Computed values

## LaMn2C2 (space group I4/mmm)
DFT-r2SCAN results
N(E<sub>F</sub>): 0.47 per eV per atom

## Sc<sub>5</sub>Bi<sub>3</sub>S (space group P6<sub>3</sub>/mcm)
DFT-r2SCAN results
N(E<sub>F</sub>): 0.67 per eV per atom

## V3AuN (space group Cmmm)
DFT-r2SCAN results
N(E<sub>F</sub>): 0.72 per eV per atom

## Sc<sub>4</sub>RuCu<sub>2</sub> (space group R-3m)
DFT-r2SCAN results
N(E<sub>F</sub>): 0.71 per eV per atom

## EuCu<sub>3</sub>Mn<sub>4</sub>O<sub>12</sub> (space group Im-3)
r²SCAN+U results
N(E<sub>F</sub>): 0.34 per eV per atom

## ScPtIn<sub>5</sub> (space group P4/mmm)
DFT-r2SCAN results
N(E<sub>F</sub>): 0.40 per eV per atom

## La<sub>5</sub>Ge<sub>3</sub>S (space group P6<sub>3</sub>/mcm)
DFT-r2SCAN results
N(E<sub>F</sub>): 0.52 per eV per atom

## Ba<sub>5</sub>Al<sub>2</sub>Ge<sub>7</sub> (space group C2/m)
DFT-r2SCAN results
N(E<sub>F</sub>): 0.32 per eV per atom